Calculated properties

Cu2Sb, film with its surfaces parallel to the (001) planes, about 12 Å thick, with As for the outermost Sb by rev-vdW-DF2 -> calculated band gap 0.00 eV